Calculations on HfO4W (space group P4/mmm) with SevenNet-0 (machine-learned potential) yield a minimum optical phonon frequency ω_min at the Γ point (imaginary modes negative) of -54.84 1/cm.